1. hydroxylated monoclinic ZrO$_{2}$ ($\bar{1}$11) surface with a bridging OH density of 4.5 nm⁻², reaction O-H* + Hf(MeCp)2Me(OMe) → O-Hf(MeCp)2Me* + MeOH (Hf(MeCp)2Me(OMe) = methoxo(methyl)bis(methylcyclopentadienyl)hafnium), 1.33 nm² cell, gas at 10 Pa: transition-state theory on HSE06-D3(BJ)//r2SCAN+rVV10 (remark: r2SCAN+rVV10 missed its lab check on sticking probabilities; a lower path may exist; includes a rearrangement of the surface) log10 of the net rate per site in s⁻¹, ignoring competing reactions (150 °C) 4.1, log10 of the net rate per site in s⁻¹, ignoring competing reactions (250 °C) 4.1, log10 of the net rate per site in s⁻¹, ignoring competing reactions (350 °C) 4.0, log10 of the net rate per site in s⁻¹, ignoring competing reactions (450 °C) 3.9
2. methyl-functionalized amorphous SiO$_{2}$ (model of SiOCH) with 2.8 Si-CH$_{3}$/nm² and 1.4 OH/nm², reaction O-H* + Ru(PhEt)(Et-chd) → O-Ru(PhEt)(Et-chd·H)* (Ru(PhEt)(Et-chd) = (1-ethyl-1,4-cyclohexadiene)(ethylbenzene)ruthenium) at a full inhibitor layer of bis(dimethylamino)dimethylsilane (bound by SiMe2(NMe2)2 + H* → SiC4H12N* + C2H7N; 0.7 per nm²), 1.45 nm² cell, gas at 10 Pa: transition-state theory on rev-vdW-DF2//r2SCAN+rVV10 (remark: not checked against measurements; one patch of a glass that a learned potential made; the product can fall back, so it assumes a further step that takes 1 s; the slab may have a lower form; with estimated vibrations) log10 of the net rate per site in s⁻¹, ignoring competing reactions (150 °C) -18.3, log10 of the net rate per site in s⁻¹, ignoring competing reactions (250 °C) -17.8, log10 of the net rate per site in s⁻¹, ignoring competing reactions (350 °C) -17.5
3. clean (110) facet of W, reaction [CH3S]* + MoCl5 → Cl* + [CH3S]MoCl4* at a full inhibitor layer of methanethiol (bound by MeSH → CH3S* + ½ H2; 8.1 per nm²), 1.48 nm² cell, gas at 10 Pa: transition-state theory on r2SCAN+rVV10 (remark: not checked against measurements; a lower path may exist; a product has no bond to the surface, and might desorb; each molecule is taken to wait as the bound ion; from a constrained structure, not a true saddle; the adsorbed precursor is ionized, so this holds only at about one per cell; with estimated vibrations) log10 of the net rate per site in s⁻¹, ignoring competing reactions (250 °C) -11.5, log10 of the net rate per site in s⁻¹, ignoring competing reactions (400 °C) -6.4, log10 of the net rate per site in s⁻¹, ignoring competing reactions (550 °C) -3.4
4. clean (0001) facet of Ru, reaction [C4H9S]* + Ru(chd)(CO)3 → [C4H9S]Ru(chd)(CO)2* + CO (Ru(chd)(CO)3 = tricarbonyl(1,3-cyclohexadiene)ruthenium) at a full inhibitor layer of butanethiol (bound by BuSH → C4H9S* + ½ H2; 5.7 per nm²), less one molecule per cell,, 1.57 nm² cell, gas at 10 Pa: transition-state theory on optB88-vdW//r2SCAN+rVV10 (remark: not checked against measurements; from a constrained structure, not a true saddle; the final products' energy is unknown; the top may be a constrained point on the way into the layer; with estimated vibrations) log10 of the net rate per site in s⁻¹, ignoring competing reactions (150 °C) -39.7, log10 of the net rate per site in s⁻¹, ignoring competing reactions (250 °C) -32.5, log10 of the net rate per site in s⁻¹, ignoring competing reactions (350 °C) -27.6
5. model native oxide of Mo: a-MoO$_{3}$, 4.1 OH nm⁻², reaction [C6H6N]* + HfCl4 → Cl* + [C6H6N]HfCl3 at a full inhibitor layer of aniline (bound by aniline + OH* → C6H6N* + H2O; 2.7 per nm²), less one molecule per cell,, 1.46 nm² cell, gas at 10 Pa: transition-state theory on rev-vdW-DF2//r2SCAN+rVV10 (remark: not checked against measurements; a structure isn't fully relaxed; no saddle was found; one patch of a glass that a learned potential made; the products lie above the transition state; with estimated vibrations) log10 of the net rate per site in s⁻¹, ignoring competing reactions (150 °C) -6.2, log10 of the net rate per site in s⁻¹, ignoring competing reactions (250 °C) -3.7, log10 of the net rate per site in s⁻¹, ignoring competing reactions (350 °C) -2.3
6. bare amorphous HfO$_{2}$ surface, reaction MoO2Cl2 → MoO2Cl* + Cl*, 1.19 nm² cell, gas at 10 Pa: transition-state theory on ωB97M-V//r2SCAN+rVV10 (remark: r2SCAN+rVV10 missed its lab check on sticking probabilities; no saddle was found; one patch of a glass that a learned potential made; the path is probably at a poor site; the product can fall back, so it assumes a further step that takes 1 s) log10 of the net rate per site in s⁻¹, ignoring competing reactions (150 °C) -1.3, log10 of the net rate per site in s⁻¹, ignoring competing reactions (250 °C) -0.9, log10 of the net rate per site in s⁻¹, ignoring competing reactions (350 °C) -0.7, log10 of the net rate per site in s⁻¹, ignoring competing reactions (450 °C) -0.5
7. β-phase Si$_{3}$N$_{4}$ (0001) facet with areal densities [Cl] = 6.0 nm⁻² and [NH] = 6.0 nm⁻², reaction Cl* + aniline → NHPh* + HCl, 1.50 nm² cell, gas at 10 Pa: transition-state theory on rev-vdW-DF2//r2SCAN+rVV10 (remark: this method missed its lab check on sticking probabilities) log10 of the net rate per site in s⁻¹, ignoring competing reactions (150 °C) -18.2, log10 of the net rate per site in s⁻¹, ignoring competing reactions (250 °C) -15.1, log10 of the net rate per site in s⁻¹, ignoring competing reactions (350 °C) -12.9, log10 of the net rate per site in s⁻¹, ignoring competing reactions (450 °C) -11.3
8. clean (0001) facet of Co, reaction [C2H3O2]* + MoCl5 → Cl* + [C2H3O2]MoCl4* at a full inhibitor layer of acetic acid (bound by AcOH → C2H3O2* + ½ H2; 6.8 per nm²), less one molecule per cell,, 1.47 nm² cell, gas at 10 Pa: transition-state theory on rev-vdW-DF2//r2SCAN+rVV10 (remark: not checked against measurements; from a constrained structure, not a true saddle; the adsorbed precursor is ionized, so this holds only at about one per cell; the product can fall back, so it assumes a further step that takes 1 s; the rate leaves out the wait in a deeper state, so may be far too fast; the top may be a constrained point on the way into the layer; with estimated vibrations) log10 of the net rate per site in s⁻¹, ignoring competing reactions (250 °C) 3.9, log10 of the net rate per site in s⁻¹, ignoring competing reactions (400 °C) 0.5, log10 of the net rate per site in s⁻¹, ignoring competing reactions (550 °C) -2.1
9. clean (110) facet of Mo, reaction Hf(NMe2)4 → C8H23HfN4* + H* (by C-H scission; Hf(NMe2)4 = tetrakis(dimethylamido)hafnium) at a full inhibitor layer of butanethiol (bound by BuSH → C4H9S* + ½ H2; 5.9 per nm²), 1.54 nm² cell, gas at 10 Pa: transition-state theory on optB88-vdW//r2SCAN+rVV10 (remark: not checked against measurements; from a constrained structure, not a true saddle; the final products' energy is unknown; the inhibitors move aside, over an unknown barrier; with estimated vibrations) log10 of the net rate per site in s⁻¹, ignoring competing reactions (150 °C) -72.3, log10 of the net rate per site in s⁻¹, ignoring competing reactions (250 °C) -59.7, log10 of the net rate per site in s⁻¹, ignoring competing reactions (350 °C) -51.1
10. a-TiO$_{2}$ (4.1 OH/nm²), reaction AcOH → OAc* + H* (by O-H scission; AcOH = acetic acid), 1.46 nm² cell, gas at 10 Pa: transition-state theory on rev-vdW-DF2//r2SCAN+rVV10 (remark: this method missed its lab check on sticking probabilities; one patch of a glass that a learned potential made; the product can fall back, so it assumes a further step that takes 1 s; with estimated vibrations) log10 of the net rate per site in s⁻¹, ignoring competing reactions (150 °C) -2.7, log10 of the net rate per site in s⁻¹, ignoring competing reactions (250 °C) -4.9, log10 of the net rate per site in s⁻¹, ignoring competing reactions (350 °C) -6.5, log10 of the net rate per site in s⁻¹, ignoring competing reactions (450 °C) -7.6
11. a-Al$_{2}$O$_{3}$ (7.2 OH/nm²), reaction OH* + Hhfac → hfac* + H2O (Hhfac = hexafluoroacetylacetone (enol)), 1.11 nm² cell, gas at 10 Pa: transition-state theory on ωB97M-V//r2SCAN+rVV10 (remark: r2SCAN+rVV10 missed its lab check on sticking probabilities; no saddle was found; one patch of a glass that a learned potential made; the slab has a lower form; with estimated vibrations) log10 of the net rate per site in s⁻¹, ignoring competing reactions (150 °C) 3.1, log10 of the net rate per site in s⁻¹, ignoring competing reactions (250 °C) 2.8, log10 of the net rate per site in s⁻¹, ignoring competing reactions (350 °C) 2.6, log10 of the net rate per site in s⁻¹, ignoring competing reactions (450 °C) 2.4
12. bare Cu(111), reaction [CH3S]* + HfCp(NMe2)3 → NMe2* + [CH3S]Hf(C5H5)(NMe2)2 (HfCp(NMe2)3 = (cyclopentadienyl)tris(dimethylamido)hafnium) at a full inhibitor layer of methanethiol (bound by MeSH → CH3S* + ½ H2; 6.1 per nm²), less one molecule per cell,, 1.48 nm² cell, gas at 10 Pa: transition-state theory on rev-vdW-DF2//r2SCAN+rVV10 (remark: not checked against measurements; with estimated vibrations) log10 of the net rate per site in s⁻¹, ignoring competing reactions (150 °C) -13.4, log10 of the net rate per site in s⁻¹, ignoring competing reactions (250 °C) -11.4, log10 of the net rate per site in s⁻¹, ignoring competing reactions (350 °C) -9.9
13. amorphous WO3 with 4.1 OH per nm² (a model of tungsten's native oxide), reaction O-H* + Si(nPr)(OMe)3 → O-Si(nPr)(OMe)2* + MeOH (Si(nPr)(OMe)3 = trimethoxy(propyl)silane), 1.46 nm² cell, gas at 10 Pa: transition-state theory on rev-vdW-DF2//r2SCAN+rVV10 (remark: this method missed its lab check on sticking probabilities; a higher saddle may lie on the way; an upper limit; no saddle was found; one patch of a glass that a learned potential made) log10 of the net rate per site in s⁻¹, ignoring competing reactions (150 °C) 4.3, log10 of the net rate per site in s⁻¹, ignoring competing reactions (250 °C) 4.3, log10 of the net rate per site in s⁻¹, ignoring competing reactions (350 °C) 4.2, log10 of the net rate per site in s⁻¹, ignoring competing reactions (450 °C) 4.2
14. native oxide of Co metal (wurtzite CoO(0001) model, 5.7 bridging OH groups per nm²), reaction Ru(EtCp)2 → C14H17Ru* + H* (by C-H scission, and then H2O leaves to the gas; Ru(EtCp)2 = bis(ethylcyclopentadienyl)ruthenium) at a full inhibitor layer of acetylacetone (enol) (bound by Hacac + OH* → C5H7O2* + H2O; 2.8 per nm²), less one molecule per cell,, 1.40 nm² cell, gas at 10 Pa: transition-state theory on HSE06-D3(BJ)//r2SCAN+rVV10 (remark: not checked against measurements; an unconfirmed saddle; with estimated vibrations) log10 of the net rate per site in s⁻¹, ignoring competing reactions (150 °C) -10.6, log10 of the net rate per site in s⁻¹, ignoring competing reactions (250 °C) -8.0, log10 of the net rate per site in s⁻¹, ignoring competing reactions (350 °C) -6.3
15. bare TiN(100), reaction [C4H7O]* + Ru(tmm)(CO)3 → [C4H7O]Ru(tmm)(CO)2* + CO (Ru(tmm)(CO)3 = tricarbonyl(trimethylenemethane)ruthenium) at a full inhibitor layer of butanal (bound by butanal → C4H7O* + ½ H2; 5.6 per nm²), 1.78 nm² cell, gas at 10 Pa: transition-state theory on optB88-vdW//r2SCAN+rVV10 (remark: not checked against measurements; an unconfirmed saddle; its electronic state is in doubt; the separated products may be too high; with estimated vibrations) log10 of the net rate per site in s⁻¹, ignoring competing reactions (150 °C) -29.2, log10 of the net rate per site in s⁻¹, ignoring competing reactions (250 °C) -24.1, log10 of the net rate per site in s⁻¹, ignoring competing reactions (350 °C) -20.6
16. a-Ta$_{2}$O$_{5}$ (4.7 OH/nm²), reaction O-H* + HfCl4 → O-HfCl3* + HCl at a full inhibitor layer of trimethoxy(propyl)silane (bound by Si(nPr)(OMe)3 + H* → SiC5H13O2* + CH4O; 1.6 per nm²), 1.27 nm² cell, gas at 10 Pa: transition-state theory on rev-vdW-DF2//r2SCAN+rVV10 (remark: not checked against measurements; one patch of a glass that a learned potential made; the slab has a lower form; with estimated vibrations) log10 of the net rate per site in s⁻¹, ignoring competing reactions (150 °C) 4.1, log10 of the net rate per site in s⁻¹, ignoring competing reactions (250 °C) 4.1, log10 of the net rate per site in s⁻¹, ignoring competing reactions (350 °C) 4.0